AgCuPt6Zn (space group Fmm2, #42) was studied in DFT-LDA (remark: doubtful: it includes the strain energy of another functional's geometry), where its mixing energy relative to Pt6Cu2Zn and Pt6Ag2Zn in the Fmmm structure equals 15.87 meV atom⁻¹.